First-principles data

DFT (PBEsol) run on InGaAsN (Pmm2, orthorhombic) (remark: without LO-TO splitting) finished: highest-frequency Γ mode without LO–TO splitting = 443 cm-1